Within r2SCAN+U+rVV10, Ni5O6 (space group C2/m, no. 12) is found to have a V/N of 9.5 Å^3/atom. The (101) face of V8RhY7O32 (space group I-4, no. 82) was studied in DFT-r2SCAN (remark: may be polar), where its surface energy γ equals 0.98 J m-2. Within DFT-HSE06, BiAsO4 (space group P21/c) is found to have a calculated band gap of 4.82 eV. Within r2SCAN+rVV10, Sc2CaO4 (space group Fd-3m, no. 227) is found to have a mass per unit volume of 3.49 g/cc, an energy relative to competing phases of 40 meV per atom and an E_coh per atom of 6.86 eV/atom. Experimentally, Sc2CaO4 (Pnma) has a density of 3.89 g/cm³. Within the study of doping limits (r2SCAN, against HSE06's band edges), SnPb4TeS4 (space group R3m, no. 160) is found to have an n-type doping limit below the conduction band minimum of 0.161 eV and a p-type dopability limit above the valence band edge of -0.03 eV. Al2Ca3O6 (space group I4/mmm, no. 139) was studied in DFT-r2SCAN (remark: or more), where its largest principal effective mass of holes equals 50 m_e. Sc8As4S3 (space group C2/m) was studied in DFT-PBEsol, where its bulk modulus equals 90 GPa. A single zirconium impurity atom in Ti8CN7 (space group Fm-3m, no. 225) was studied in DFT-PBEsol, where its enthalpy of solution of Zr substituting for Ti equals -1.64 eV, its Ti-site substitutional solution enthalpy of Zr at solute saturation equals 0.45 eV and its Zr_Ti defect relaxation volume ΔV_rel equals 5.5 Å^3. Within r2SCANh, TiCu8Ge7O8N8 (space group Cm, no. 8) is found to have a V/N of 13.4 Å^3/atom. Within r2SCAN+rVV10, ZrRuP (space group Pnma) is found to have a shear modulus of 119 GPa and a Young modulus of 303 GPa. Within HSEsol, Al8Mg16Ag7NaTe32 (space group I-42m, no. 121) is found to have a calculated band gap of 2.64 eV. Li5In4 (space group P-3m1) was studied in DFT-r2SCAN, where its V/N equals 19.3 Å^3/atom.